First-principles data

Formula & Symmetry & System & Method & Remark & Result \\
\hline
amorphous form of In$_{2}$O$_{3}$ & - & O atom (of a hydroxyl; neighbours In at 2.19 Å (which has 5 O), In at 2.25 Å (5 O), In at 2.54 Å (6 O); H at 0.978 Å; 0.98 Å from the defect) at interstitial H (charge +1; as a hydroxyl; nearest metals In at 2.6 Å, In at 2.6 Å, In at 2.6 Å, In at 3.1 Å and In at 3.5 Å) & LAK ΔSCF on r2SCAN geometries & a learned potential made the glass; without the cell's charged background, about 0.2 eV higher per unit of positive charge & O 1s XPS binding energy shift vs. the mean over O atoms in the defect-free film 1.92 eV \\
amorphous form of InGaZnO$_{4}$ & - & In atom (bonded to 5 O; 2.65 Å from the defect) at interstitial H (charge +1; as a hydroxyl; nearest metals Ga at 2.5 Å, Ga at 2.6 Å, In at 2.6 Å, Ga at 2.9 Å and Zn at 3.1 Å) & LAK on r2SCAN geometries & such values missed their lab check, which had only other elements; a learned potential made the glass & ¹¹⁵In C_Q 321 MHz \\
gaseous AlCl2Br & - & name: bromodichloroaluminium & ωB97M-V//ωB97X-D3(BJ) & - & Al 3s component of the MO hosting the attached electron after geometry relaxation of the anion 38 %; Al 3p component of the MO hosting the attached electron after geometry relaxation of the anion 27 %; Cl 3p component of the MO hosting the attached electron after geometry relaxation of the anion 16 %; Br 4p component of the MO hosting the attached electron after geometry relaxation of the anion 10 %; excess-electron orbital weight outside the occupied free-atom shells (relaxed anion) 9 %; RMS radius of the excess-electron orbital in the relaxed anion 2.1 angstrom \\
monoclinic zirconia & P2$_{1}$/c & S$_\text{O}$ center, oxygen site having 3 zirconium neighbours, mean distance 2.09 Å, excess of spin-up over spin-down worth 0 μB at charge 0 and 1 μB at charge -1 & DFT-HSE06 & the host also self-traps holes; such values missed their lab check & luminescence band width at 0 K for capture of a hole by the defect with charge -1 0.52 eV \\
gas-phase reaction Y(allyl)3 → Y(allyl)2 + allyl & - & - & r2SCAN-D4//PBE0-D3(BJ) & not checked against measurements & bond dissociation enthalpy, ΔH_298 291.6 kJ mol⁻¹ \\
pristine Ru(0001) & - & HfCl4 adsorbed on a full inhibitor layer of N,N-dimethylaniline (bound by PhNMe2 → C8H10N* + ½ H2; 1.9 per nm²), 1.57 nm² periodic slab model & transition-state theory on r2SCAN+rVV10 & not checked against measurements; with estimated vibrations & Arrhenius E$_{a}$ for molecular desorption at 250 °C 0.58 eV; log10 of the pre-exponential for desorption of the adsorbed molecule without reaction, in s⁻¹, at 250 °C 16.5; lg(k$_{des}$/s⁻¹), molecular desorption, T = 150 °C 9.5; lg(k$_{des}$/s⁻¹), molecular desorption, T = 250 °C 10.9; lg(k$_{des}$/s⁻¹), molecular desorption, T = 350 °C 11.7 \\
hexagonal La$_{2}$O$_{3}$(0001) hydroxylated to 10.0 OH/nm² & - & reaction O-H* + AlMe2(OiPr) → O-AlMe(OiPr)* + CH4 (first ligand exchange), 1.20 nm² simulation cell & r2SCAN+rVV10 & - & Al-O bond length of the newly formed bond in the product 1.74 angstrom \\
amorphous Ga2O3 & - & O atom (bonded to 3 Ga at 1.88 to 1.96 Å), defect-free, quenched sample 3 & HSE06 on r2SCAN geometries & such values missed their lab check; a learned potential made the glass & ¹⁷O quadrupole coupling C_Q (eQV_zz/h) 6.29 MHz \\
amorphous SiO$_{2}$ film surface with an areal OH density of 4.1/nm² & - & reaction O-H* + HfCp(NMe2)3 → O-Hf(C5H5)(NMe2)2* + HNMe2 (HfCp(NMe2)3 = (cyclopentadienyl)tris(dimethylamido)hafnium) at a full inhibitor layer of butanoic acid (bound by nPrCOOH + OH* → C4H7O2* + H2O; 3.4 per nm²), 1.45 nm² periodic slab model & HSE06-D3(BJ)//r2SCAN+rVV10 & not checked against measurements; from a constrained structure, not a true saddle; one patch of a glass that a learned potential made; the slab has a lower form & apparent barrier (transition state vs. separated reactants) 0.42 eV; activation barrier from the adsorbed state 1.32 eV; inhibitor-induced shift in transition-state energy (inhibited minus uninhibited surface, each at its best site) 2.09 eV \\
cubic ruthenium aluminide & Pm$\bar{3}$m & Ga$_\text{Al}$ center & LAK + defect scattering theory & not checked against measurements & Δρ$_{0}$/c in the dilute limit 0.434 μΩ cm per at.% \\
amorphous mixed oxide of indium, gallium and zinc in the atomic proportions 2:2:1 & - & In atom (bonded to 6 O; 3.43 Å from the defect) at interstitial H (charge -1; as H on metal; nearest metals In at 1.8 Å, In at 1.9 Å, Ga at 2.7 Å, Ga at 3.2 Å and In at 3.4 Å) & LAK on r2SCAN geometries & such values missed their lab check, which had only other elements; a learned potential made the glass; usually not the lowest form at this charge & ¹¹⁵In C_Q -57 MHz \\
zinc-blende ZnSe & - & Sn$_\text{Se}$ center & DFT-r2SCAN & this charge state isn't settled & Bader charge of the Sn atom in charge state +2 0.37 e; Bader charge of the Sn atom in charge state +1 0.13 e; Bader charge of the Sn atom in charge state 0 -0.09 e \\
adsorbed CH on Si–Ti-terminated C54-TiSi$_{2}$(131) (lattice constants ordered a < b < c) & - & - & rev-vdW-DF2 & - & shortest adsorbate-to-substrate C–Si bond distance 1.85 angstrom; shortest adsorbate-to-substrate C–Ti bond distance 2.32 angstrom; C–H bond length in the adsorbate 1.10 angstrom \\
substitutional H on an O site in amorphous indium zinc oxide (In/Zn = 1/5) & - & averaged over sites & DFT-r2SCAN & a learned potential made the glass; not checked against measurements & lowest barrier for a single H hop between metal atoms, charge state +1 1.22 eV \\
perovskite (CaTiO$_{3}$)_8 containing 2 Ca-site Y and 2 Ti-site Al & - & a single unstressed quasi-random cell & r2SCAN+rVV10 & not checked against measurements; the perovskite cell's tilts and polarity may come from its cation order & energy of formation from the perovskites, 0.75 CaTiO$_{3}$ + 0.25 YAlO$_{3}$ 45.0 meV per formula unit \\
the aqueous cleavage of the Si-N bond of Si(OH)3-NHSiF3 (a cluster model of silicon nitride) by water & - & 3 further explicit waters, in pure water, associative path & ωB97M-V/SMD//B3LYP-D4 & this method missed its lab check; in ωB97M-V/SMD it lies below a neighboring minimum, so is no barrier from that side & ΔG‡(TS1) relative to separated reactants (Si–O formation + 2 H transfers, 25 °C) 81.2 kJ mol⁻¹ \\
amorphous indium gallium zinc oxide (In:Ga:Zn = 3:1:1 in atomic ratio) with interstitial oxygen & - & mean over 3 sites with 2 In + 1 Ga + 1 Zn around the defect's anion, Fermi level at the conduction band minimum, against ½O2 & DFT-HSE06 & a learned potential made the glass; not checked against measurements, and a related check on crystals missed & E^f (q = -2) -0.25 eV \\
the aqueous cleavage of the Si-N bond of Si(NH2)(OH)2-NH2 (a cluster model of silicon nitride) by F⁻ & - & 3 further explicit waters, etchant at 1 mol/L, associative path & ωB97M-V/SMD//B3LYP-D4 & this method missed its lab check; the change with temperature is unreliable; ωB97M-V's Si-N barriers are far below those from measured etch rates & Gibbs free energy barrier at 80 °C (largest rise from the reactants or any preceding minimum) 70.8 kJ mol⁻¹; log₁₀(k$_{TST}$/s⁻¹) per bond (80 °C, [etchant] = 1 M) 2.4 \\
added chlorine atom in amorphous WN & - & in one cell, at the most stable site, with nearby atoms W 2.44, W 2.47, W 2.48, N 2.63, N 2.70, N 2.79, W 3.00 Å away & DFT-r2SCAN & a most stable site has a host atom moved to another place, and a lower one may have been missed; a learned potential made the glass & AIM charge of Cl -0.58 e; estimated partial volume per Cl atom 9.3 Å³; max. host atom displacement (N moves most) 1.75 angstrom \\
amorphous In-Ga-Zn oxide (In:Ga:Zn = 1:1:2) & - & O atom (bonded to 2 In and 2 Zn at 2.05 to 2.35 Å), defect-free, quenched sample 6 & LAK on r2SCAN geometries & such values missed their lab check; a learned potential made the glass & ¹⁷O quadrupole coupling C_Q (eQV_zz/h) -3.84 MHz \\
cubic tungsten & Im$\bar{3}$m & sheared along [1$\bar{1}$1] on (110), cell otherwise free to relax & DFT-r2SCAN & - & lowest phonon frequency on a small supercell's q-grid at shear strain γ = 17.5% (zone-center acoustic modes omitted, negative for an unstable mode) 2.51 THz \\
amorphous gallium zinc oxide with an atomic Ga:Zn ratio of 1:5 & - & Zn atom (bonded to 4 O; 3.91 Å from the defect) at interstitial H (charge -1; as H on metal; nearest metals Ga at 1.6 Å, Zn at 2.0 Å, Zn at 2.8 Å, Zn at 2.9 Å and Zn at 3.1 Å) & LAK on r2SCAN geometries & such values missed their lab check; a learned potential made the glass; usually not the lowest form at this charge; includes a lasting rearrangement of the glass & ⁶⁷Zn NQCC (C_Q) 24.5 MHz \\
Hf$_{0.5}$Zr$_{0.5}$O$_{2}$ in the tetragonal P42/nmc structure with Sm replacing 12.5% of the cations, charge-balanced by vacancies on 3.12% of the O sites & - & unstressed, disorder represented by a single Hf$_{14}$Zr$_{14}$Sm$_{4}$O$_{62}$ quasirandom cell & r2SCAN+rVV10 & the tetragonal cell is distorted, and is tetragonal only on average; nearer to cubic than to tetragonal & Bader charge of Sm (average) 2.21 e; Bader charge of Hf (average) 2.73 e; Bader charge of Zr (average) 2.69 e; Bader charge of O (average) -1.37 e \\
amorphous In-Ga oxide (In:Ga = 1:1) & - & In atom (bonded to 5 O; 3.50 Å from the defect) at interstitial H (charge +1; as a hydroxyl; nearest metals In at 2.7 Å, Ga at 2.7 Å, In at 2.7 Å, Ga at 2.8 Å and In at 2.9 Å) & HSE06 on r2SCAN geometries & such values missed their lab check, which had only other elements; a learned potential made the glass; includes a lasting rearrangement of the glass & ¹¹⁵In C_Q 296 MHz \\